Calculated properties

compound & symmetry & method & result \\
\hline
tetragonal scandium titanium nitride (Sc$_4$TiN$_4$) & I4/m, No. 87 & PET-OMat-S (machine-learned potential) & C$_{44}$ 109.5 GPa; ν$_H$ 0.215; polycrystalline longitudinal elastic wave velocity v$_l$ 8.684 km/s; polycrystalline shear wave velocity 5.234 km/s; Θ$_D$ (elastic) 743.1 K \\
BaPt2Al2 & I4/mmm & SevenNet-l3i5 (machine-learned potential) & C$_{44}$ 30.37 GPa; ν$_H$ 0.330; polycrystalline longitudinal elastic wave velocity v$_l$ 3.147 km/s; polycrystalline shear wave velocity 1.585 km/s; Θ$_D$ (elastic) 188.8 K \\
tetragonal scandium palladium silicide (Sc$_2$PdSi$_2$) & P4/mbm, No. 127 & PET-OMAD-S (machine-learned potential) & C$_{44}$ 88.57 GPa; ν$_H$ 0.231; polycrystalline longitudinal elastic wave velocity v$_l$ 6.475 km/s; polycrystalline shear wave velocity 3.829 km/s; Θ$_D$ (elastic) 495.9 K \\
rhombohedral lanthanum hafnium oxide (La$_4$Hf$_3$O$_{12}$) & R$\bar{3}$, No. 148 & MACE-MPA-0 (machine-learned potential) & C$_{44}$ 74.59 GPa; frequency of the highest optical mode at Γ in the computed cell 717.7 cm^-1; ν$_H$ 0.287; polycrystalline longitudinal elastic wave velocity v$_l$ 5.466 km/s; polycrystalline shear wave velocity 2.987 km/s; Θ$_D$ (elastic) 413.7 K \\
tetragonal cesium cadmium arsenide (CsCdAs) & P4/nmm, No. 129 & PET-OMAD-S (machine-learned potential) & C$_{44}$ 10.20 GPa; ν$_H$ 0.229; polycrystalline longitudinal elastic wave velocity v$_l$ 2.553 km/s; polycrystalline shear wave velocity 1.513 km/s; Θ$_D$ (elastic) 159.7 K \\
tetragonal intermetallic Ca$_9$In$_4$ & I4/m, No. 87 & PET-OMat-S (machine-learned potential) & C$_{44}$ 16.31 GPa; ν$_H$ 0.333; polycrystalline longitudinal elastic wave velocity v$_l$ 3.518 km/s; polycrystalline shear wave velocity 1.761 km/s; Θ$_D$ (elastic) 182.7 K \\
tetragonal hafnium titanium vanadium nitride (HfTi$_2$V$_2$N$_5$) & I4/mmm, No. 139 & MACE-MPA-0 (machine-learned potential) & C$_{44}$ 99.81 GPa; ν$_H$ 0.285; polycrystalline longitudinal elastic wave velocity v$_l$ 7.477 km/s; polycrystalline shear wave velocity 4.103 km/s; Θ$_D$ (elastic) 636.0 K \\
tetragonal Hg$_2$SSe & I$\bar{4}$2d, No. 122 & PBEsol & C$_{44}$ 23.20 GPa; ν$_H$ 0.376; polycrystalline longitudinal elastic wave velocity v$_l$ 3.110 km/s; polycrystalline shear wave velocity 1.386 km/s; Θ$_D$ (elastic) 154.8 K \\
tetragonal intermetallic Mo$_5$Cr$_4$ & I4/mmm, No. 139 & SevenNet-l3i5 (machine-learned potential) & C$_{44}$ 65.16 GPa; ν$_H$ 0.383 \\
tetragonal calcium cobalt nickel silicide (CaCoNiSi$_2$) & I$\bar{4}$m2, No. 119 & PET-OMat-S (machine-learned potential) & C$_{44}$ 78.37 GPa; ν$_H$ 0.263; polycrystalline longitudinal elastic wave velocity v$_l$ 6.242 km/s; polycrystalline shear wave velocity 3.541 km/s; Θ$_D$ (elastic) 473.8 K \\
tetragonal intermetallic FeNi$_2$W & P4/mmm, No. 123 & PET-OMat-S (machine-learned potential) & C$_{44}$ 154.5 GPa; ν$_H$ 0.287 \\
tetragonal mercury zinc selenide (Hg$_3$ZnSe$_4$) & I$\bar{4}$2m, No. 121 & PBEsol & C$_{44}$ 25.15 GPa; ν$_H$ 0.358; polycrystalline longitudinal elastic wave velocity v$_l$ 3.203 km/s; polycrystalline shear wave velocity 1.507 km/s; Θ$_D$ (elastic) 168.2 K \\